formula	functional	remark	hopping diffusion barrier along the second easiest direction [eV]
single F adatom on clean GaAs(110)	r2SCAN+rVV10	this method missed its lab check on barriers; a lower route may have been missed	1.618